| crystal | case | functional | remark | in-plane infrared intensity Ix + Iy per cell [km/mol] |
|---|---|---|---|---|
| α-cristobalite SiO₂(101) with a single-silanol density of 4.9 nm⁻² | band of the torsion of OH bonded to Si (one mode per cell) at the reacting site after the step O-H* + SiMe3(OEt) → O-SiMe2(OEt)* + CH4, cell covering 1.6 square nanometres | PBEsol | not checked against measurements; the product may have lower forms; less sure, as it couples to atoms that were held; rough, from few k-points | 120 |